DFT results

[DFT-HSE06] ZnGa2SeS3 in #1: electronic part of the relative permittivity (ε_el) = 5.54, index of refraction = 2.35, optical birefringence = 0.031, below-bandgap Fresnel reflectance = 0.163, α_el = 21.9 Å³ per formula unit
[DFT-r2SCAN] rhombohedral NaAsF6 in R-3: electronic part of the relative permittivity (ε_el) = 1.85, ionic permittivity = 1.69, index of refraction = 1.36, optical birefringence = 0.002, below-bandgap Fresnel reflectance = 0.023, α_el = 5.71 Å³ per formula unit
[DFT-HSE06] AgBSe2 in #2: electronic part of the relative permittivity (ε_el) = 5.40, index of refraction = 2.32, optical birefringence = 0.432, below-bandgap Fresnel reflectance = 0.159, α_el = 13.6 Å³ per formula unit
[DFT-HSE06] Ga4B6O15 in #146: electronic part of the relative permittivity (ε_el) = 2.71, index of refraction = 1.64, optical birefringence = 0.062, below-bandgap Fresnel reflectance = 0.059, α_el = 23.1 Å³ per formula unit
[r2SCAN+U and HSE06] Co3V2O8 in Cmc21: electronic part of the relative permittivity (ε_el) = 4.72, ionic permittivity = 5.58, index of refraction = 2.17, optical birefringence = 0.038, below-bandgap Fresnel reflectance = 0.136, α_el = 19.0 Å³ per formula unit
[DFT-HSE06] RbCu2I3 in Cmcm: electronic part of the relative permittivity (ε_el) = 3.93, index of refraction = 1.98, optical birefringence = 0.019, below-bandgap Fresnel reflectance = 0.109, α_el = 23.4 Å³ per formula unit
[r2SCAN and r2SCAN+rVV10] BaIn2Te2Se2 in Cccm: electronic part of the relative permittivity (ε_el) = 6.57, ionic permittivity = 4.05, index of refraction = 2.56, optical birefringence = 0.493, below-bandgap Fresnel reflectance = 0.192, α_el = 37.7 Å³ per formula unit
[r2SCAN and r2SCAN+rVV10] AgIn4AlTe8 in #111: electronic part of the relative permittivity (ε_el) = 8.90, ionic permittivity = 3.04, index of refraction = 2.98, optical birefringence = 0.019, below-bandgap Fresnel reflectance = 0.248, α_el = 83.1 Å³ per formula unit
[r2SCAN and r2SCAN+rVV10] Au2SbS2 in #12: electronic part of the relative permittivity (ε_el) = 9.61, ionic permittivity = 2.14, index of refraction = 3.10, optical birefringence = 0.204, below-bandgap Fresnel reflectance = 0.262, α_el = 21.4 Å³ per formula unit
[DFT-r2SCAN] BaAlGeH in #156: electronic part of the relative permittivity (ε_el) = 12.3, ionic permittivity = 5.64, index of refraction = 3.51, optical birefringence = 0.432, below-bandgap Fresnel reflectance = 0.310, α_el = 16.2 Å³ per formula unit
[r2SCAN and r2SCAN+rVV10] Ba3Zr2S7 in #139: electronic part of the relative permittivity (ε_el) = 7.06, ionic permittivity = 42.6, index of refraction = 2.66, optical birefringence = 0.120, below-bandgap Fresnel reflectance = 0.205, α_el = 51.0 Å³ per formula unit
[DFT-HSE06] BaTa2O3(AsO4)2 in #166: electronic part of the relative permittivity (ε_el) = 3.39, index of refraction = 1.84, optical birefringence = 0.067, below-bandgap Fresnel reflectance = 0.088, α_el = 26.3 Å³ per formula unit
[r2SCAN and r2SCAN+rVV10] Ga4SbAs3 in #215: electronic part of the relative permittivity (ε_el) = 13.0, ionic permittivity = 1.81, index of refraction = 3.60, optical birefringence = 0.000, below-bandgap Fresnel reflectance = 0.320, α_el = 36.6 Å³ per formula unit
[DFT-HSE06] Mg14NiMnO16 in Pmmm: electronic part of the relative permittivity (ε_el) = 3.23, index of refraction = 1.80, optical birefringence = 0.037, below-bandgap Fresnel reflectance = 0.081, α_el = 30.6 Å³ per formula unit
[DFT-r2SCAN] AgAlS2 in #33: electronic part of the relative permittivity (ε_el) = 5.22, ionic permittivity = 2.38, index of refraction = 2.29, optical birefringence = 0.054, below-bandgap Fresnel reflectance = 0.153, α_el = 11.9 Å³ per formula unit [measured: AgAlS2 (chalcopyrite, I-42d): refractive index = 2.3]
[r2SCAN+U and HSE06] Mg14MnCrO16 in Pmmm: electronic part of the relative permittivity (ε_el) = 3.21, ionic permittivity = 7.52, index of refraction = 1.79, optical birefringence = 0.011, below-bandgap Fresnel reflectance = 0.080, α_el = 30.8 Å³ per formula unit
[r2SCAN+U and HSE06] Ba2CoO4 in P21/c: electronic part of the relative permittivity (ε_el) = 4.12, ionic permittivity = 13.0, index of refraction = 2.03, optical birefringence = 0.085, below-bandgap Fresnel reflectance = 0.115, α_el = 14.5 Å³ per formula unit
[DFT-HSE06] Cd4Al6O12S in I-43m: electronic part of the relative permittivity (ε_el) = 2.94, index of refraction = 1.72, optical birefringence = 0.000, below-bandgap Fresnel reflectance = 0.069, α_el = 32.4 Å³ per formula unit
[r2SCAN+U and PBEsol+U] Sr3Fe2MoO9 in #12: electronic part of the relative permittivity (ε_el) = 6.50, ionic permittivity = 43.2, index of refraction = 2.55, optical birefringence = 0.035, below-bandgap Fresnel reflectance = 0.191, α_el = 28.4 Å³ per formula unit
[DFT-HSE06] Sr4Sn3O10 in #139: electronic part of the relative permittivity (ε_el) = 3.61, index of refraction = 1.90, optical birefringence = 0.006, below-bandgap Fresnel reflectance = 0.096, α_el = 26.4 Å³ per formula unit
[DFT-HSE06] Ga7BN8 in #8: electronic part of the relative permittivity (ε_el) = 5.17, index of refraction = 2.27, optical birefringence = 0.030, below-bandgap Fresnel reflectance = 0.151, α_el = 23.5 Å³ per formula unit
[DFT-r2SCAN] Bi10Mo3O24 in #5: electronic part of the relative permittivity (ε_el) = 5.14, ionic permittivity = 26.4, index of refraction = 2.27, optical birefringence = 0.053, below-bandgap Fresnel reflectance = 0.150, α_el = 80.7 Å³ per formula unit
[DFT-r2SCAN] Sr2SnO4 in #64: electronic part of the relative permittivity (ε_el) = 3.64, ionic permittivity = 14.2, index of refraction = 1.91, optical birefringence = 0.018, below-bandgap Fresnel reflectance = 0.097, α_el = 11.6 Å³ per formula unit
[DFT-HSE06] TlSmTe2 in #166: electronic part of the relative permittivity (ε_el) = 8.78, index of refraction = 2.96, optical birefringence = 0.056, below-bandgap Fresnel reflectance = 0.245, α_el = 24.2 Å³ per formula unit